A Ga atom (bonded to 4 O; 3.33 Å from the defect) at interstitial H (charge +1; as a hydroxyl; nearest metals Ga at 2.5 Å, Ga at 2.7 Å, Ga at 2.7 Å, In at 2.7 Å and Ga at 3.3 Å) in amorphous In-Ga-O with In:Ga = 1:2 was studied in HSE06 on r2SCAN geometries (remark: such values missed their lab check; a learned potential made the glass; the sign means little, as η is near 1), where its quadrupole coupling C_Q of ⁷¹Ga equals 11.5 MHz.